When the elementary step Si<sub>3</sub>H<sub>8</sub>* → SiH<sub>3</sub>SiH<sub>2</sub>SiH<sub>2</sub>* + H* on CoSi(100) (Co/Si termination) precovered with 1.9 ethylcyclopentadienyl (EtCp) per nm² (in-plane cell area 1.56 nm²) is calculated with rev-vdW-DF2 (remark: the barrier may be too low, as DFT didn't follow the whole path), the Si-H bond length in the transition state (breaking bond) is 2.52 Å, the TS imaginary mode frequency with a frozen slab (absolute value) is 483 1/cm, the Bader charge on the adsorbate in the transition state (net) is -0.17 e and the zero-point energy correction to the forward activation energy is -0.09 eV.